DFT results

Formula	Case	Functional	Mean in-plane Young's modulus of the sheet [N/m]
PbSe (lead selenide)	2D sheet	PBE	47.72
SnO2 (tin dioxide)	2D sheet	PBE+D3(BJ)	118.2
GaN (gallium nitride)	2D sheet	rSCAN	115.4
InGaTe2	sheet	PET-OMat-S (machine-learned potential)	41.65